Simulation summary

compound & case & functional & remark & Mo-Mo bond length (min) [Å] & longest Mo–Mo bond length [Å] & minimum substrate–adsorbate bond length d(Mo–F) [Å] & length of the longest molybdenum–fluorine bond to the adsorbed species [Å] \\
\hline
bare Mo(110) & surface Mo atom (bonded to 10 Mo, and to 2 F of the adsorbate; level with the adsorbate-free surface's top heavy atom; one of 4 alike) beside reacted SF6 (split into S (on Mo) and 6 × F (on Mo)), coverage 0.89 per nm² & r2SCAN+rVV10 & other products may be lower & 2.56 & 3.17 & 2.10 & 2.30 \\